First-principles data

According to r2SCAN on HSE06 geometries, a nearest-neighbor O_C–Ge_C pair in C (Fd-3m) (charge -1, spin 1/2, about C1 symmetry, nucleus: C with 4 C at 1.48 to 1.56 Å, 1.48 Å from the atom with the most spin) (remark: in a test radical the isotropic part was over 25% off the all-electron value) has a ¹³C Fermi contact term a of -26.3 MHz and a b(¹³C) (where A∥ = a + 2b) of 1.54 MHz.
According to DD-PBE0 on HSE06 geometries, a nearest-neighbor F_i–Al_Si pair in 4H-SiC (P63mc) (4H polytype, charge -1, spin 1/2, on the hexagonal site of Si, about C1 symmetry, nucleus: C with 3 Si at 1.85 to 1.87 Å and 1 Al at 1.94 Å, 3.4 Å from the atom with the most spin) (remark: this charge is never the stable one) has a ¹³C Fermi contact term a of 10.6 MHz, a b(¹³C) (where A∥ = a + 2b) of 3.91 MHz and a spin-up minus spin-down electron count in the atom's Voronoi cell of 0.035 electrons.